Computed values

1. α-Al2O3, Al-site vacancy (V_Al), charge +3, spin 2, about C1 symmetry, nucleus: O with 4 Al at 1.87 to 1.99 Å, 2.31 Å from the atom with the most spin: hybrid DFT (HSE06) (remark: a lower, rearranged state exists; the state is in doubt; the ground state is unsure) net p-electron spin within the atom's projector augmented-wave sphere 0.119 electrons
2. baddeleyite-type HfO2, C-N pair (C_O–N_O), charge +2, spin 1/2, on the O site with 3 Hf at a mean 2.08 Å and the O site with 3 Hf at a mean 2.08 Å, about C1 symmetry, nucleus: O with 4 Hf at 2.12 to 2.25 Å, 2.59 Å from the atom with the most spin: hybrid DFT (HSE06) net p-electron spin within the atom's projector augmented-wave sphere 0.012 electrons
3. HfSiO4 in I41/amd, Si-on-Hf antisite (Si_Hf), charge +2, spin 1, about C1 symmetry, nucleus: O with 1 Si at 1.72 Å and 1 Hf at 2.38 Å, with the most spin: hybrid DFT (HSE06) (remark: a lower, rearranged state exists) net p-electron spin within the atom's projector augmented-wave sphere 0.694 electrons
4. beta-Si3N4, O-P pair (O_N–P_Si), charge +1, spin 1/2, on the N site with 3 Si at a mean 1.73 Å, about Cs symmetry, nucleus: N with 1 P at 1.66 Å and 2 Si at 1.78 to 1.79 Å, 1.66 Å from the atom with the most spin, mean of 2 alike: hybrid DFT (HSE06) (remark: this charge is never the stable one) net p-electron spin within the atom's projector augmented-wave sphere 0.065 electrons
5. wurtzite GaN, Cu substitutional on Ga (Cu_Ga), charge -1, spin 1/2, about Cs symmetry, nucleus: N with 3 Ga at 1.92 Å and 1 Cu at 1.96 Å, 1.96 Å from the atom with the most spin: hybrid DFT (HSE06) net p-electron spin within the atom's projector augmented-wave sphere 0.092 electrons
6. sinoite (Si2N2O), nitrogen–silicon divacancy (V_N–V_Si), charge +1, spin 1, about C1 symmetry, nucleus: N with 2 Si at 1.72 Å, with the most spin: hybrid DFT (HSE06) net p-electron spin within the atom's projector augmented-wave sphere 0.540 electrons
7. bixbyite In2O3, O self-interstitial (O_i), charge +1, spin 1/2, about C1 symmetry, nucleus: O with 1 O at 1.32 Å and 2 In at 2.20 to 2.27 Å, 1.32 Å from the atom with the most spin: hybrid DFT (HSE06) net p-electron spin within the atom's projector augmented-wave sphere 0.324 electrons
8. wurtzite ZnO, Zn-site vacancy (V_Zn), charge +1, spin 3/2, about C3v symmetry, nucleus: O with 3 Zn at 1.91 Å, 3.41 Å from the atom with the most spin: hybrid DFT (HSE06) net p-electron spin within the atom's projector augmented-wave sphere 0.105 electrons